First-principles data

At the r²SCAN level, Be4Co5Si [P4/m] shows a shear modulus of 155 GPa and a Young's modulus of 378 GPa. According to rev-vdW-DF2, Sc2ZrP2 [P-3m1] has a volume of 19.9 Å³/atom. According to r2SCAN+rVV10, CCa2N2Te [C2/m] has a volume of 20.2 Å³/atom. According to r²SCAN, LiCo3Si2 [P-3m1] has a density of 6.59 g/cm³, an energy above competing phases of -41 meV/atom, a cohesive energy of 4.58 eV/atom and a states at Fermi level of 0.22 per eV per atom. At the r²SCAN level, Na2Ga2O(BO3)2 [P-31c] shows a net magnetic moment of 0.00 μB/atom. At the r²SCAN level, Ir2MnRhSi2 [P21/m] shows an energy above competing phases of 3 meV/atom. At the LDA against the same mixture level, PmSmN2 [R-3m] (compare: mixture) shows an energy in LDA above the mixture of its competing phases of 1 meV per atom. At the DD-r2SCANH level, B2O3 [P1] shows an excess of the least direct gap over the band gap by DD-r2SCANH of 0.02 eV.